Calculated properties

[r2SCAN+U+rVV10] NaNiIO6 (11-22) surface (P312, trigonal): electron affinity Eea calculated with a semilocal XC functional = 5.71 eV, depth of the valence band maximum below the vacuum level in semilocal DFT = 7.67 eV
[r2SCAN] MgB (R-3m, rhombohedral): K0 = 95 GPa
[band alignment (HSE06, as a correction to r2SCAN+rVV10)] scheelite-type silver pertechnetate (112) surface (remark: about 0.6 eV more on a face of like energy): HSE06 conduction band minimum of the most stable surface referenced to the rutile TiO2 CBM = -0.52 eV
[HSE06+D3] 4H-tin disulfide (P63mc, hexagonal): average volume per atom = 21.8 Å³ per atom
[DD-r2SCANH with spin-orbit coupling] stannite CuZn2GaS4: theoretical band gap = 2.92 eV
[r2SCAN] Cd2SnO4 (cadmium stannate) (R-3, rhombohedral), (10-10)-oriented surface: surface formation energy = 0.79 J/m2
[HSE06] ordered ZnSe0.75S0.25 (R3m, rhombohedral): average volume per atom = 22.3 Å³ per atom
[r2SCAN] ZrTi5N6 (10-1) surface (C2/m, monoclinic): surface formation energy = 1.48 J/m2